Simulation summary

crystal; space group; system; method; lowest q = 0 optical phonon frequency ν_opt (minus sign if imaginary) [cm^-1]
Zr4GaSi; I422, #97; -; r²SCAN; 117.8
NbRu2Pt; P4/mmm, #123; -; HSE; 123.0
3R-InSe; -; -1% uniaxial strain along [1-100]; HSE06+D3; 39.89
CaLi2Zn2; I4/mmm, #139; -; HSE; -69.28